Computed values

| Compound | Case | Theory | Remark | Longitudinal bulk acoustic wave velocity along the c axis, open circuit [km s⁻¹] |
|---|---|---|---|---|
| wurtzite AlN with Gd on 33.3% of the cation sites | (0001) film at -3% biaxial strain, one quasi-random Al32Gd16N48 cell | LDA | not checked against measurements | 7.14 |
| Zn/O co-substituted wurtzite AlN (2.08% of cation sites Zn, 2.08% of anion sites O) | relaxed lattice parameters and positions (zero stress), one Al47ZnN47O SQS, no configurational averaging | HSE06 | - | 11.02 |
| Sr and Zr co-doped wurtzite AlN (12.5% and 12.5% of cation sites, respectively) | relaxed lattice parameters and positions (zero stress), one Al36Sr6Zr6N48 SQS, no configurational averaging | LDA | - | 8.22 |
| wurtzite Zn0.67Mg0.33O with Sc on 4.17% of the cation sites and compensating vacancies on 2.08% of the cation sites | stress-free, one quasi-random Zn29Mg16Sc2O48 cell | r²SCAN | not checked against measurements | 6.51 |
| wurtzite GaN alloyed with Sb at 4.17% of the cation sites | relaxed lattice parameters and positions (zero stress), one Ga46Sb2N48 SQS, no configurational averaging | HSE06 | not checked against measurements | 7.77 |
| Zn and Zr co-doped wurtzite AlN (8.33% and 8.33% of cation sites, respectively) | relaxed lattice parameters and positions (zero stress), one Al40Zn4Zr4N48 SQS, no configurational averaging | PBEsol | - | 9.32 |
| wurtzite Al0.75Sc0.25N with Ga on 8.33% of the cation sites | (0001) film at -3% biaxial strain, one quasi-random Al32Sc12Ga4N48 cell | LDA | not checked against measurements | 9.53 |
| B-substituted wurtzite AlN (16.7% of all cation sites) with substitution limited to every second c-plane cation layer | variable-cell relaxation to zero stress, Al40B8N48 supercell | r2SCAN+rVV10 | - | 11.57 |